Calculated properties

## HfRhPdPt (space group Pmmm)
DFT (r2SCAN) results
D(E$_F$): 0.82 per eV per atom

## Y$_3$Ag$_8$ (space group C2/m)
DFT (r2SCAN) results
D(E$_F$): 0.52 per eV per atom

## CaAgZn$_5$ (space group Pnma)
DFT (r2SCAN) results
D(E$_F$): 0.22 per eV per atom

## Mg$_2$Ag$_3$Ge (space group P6$_3$/mmc)
DFT (r2SCAN) results
D(E$_F$): 0.23 per eV per atom

## Sc$_3$NiGa$_3$Sn$_2$ (space group P-62m)
DFT (r2SCAN) results
D(E$_F$): 0.59 per eV per atom

## LaPtTe (space group C2/m)
r2SCAN+rVV10 results
D(E$_F$): 0.037 per eV per atom

## SrIn$_3$Ga (space group I4mm)
DFT (r2SCAN) results
D(E$_F$): 0.19 per eV per atom

## Y3Os4Ge13 (space group Pm-3n)
DFT (r2SCAN) results
D(E$_F$): 0.32 per eV per atom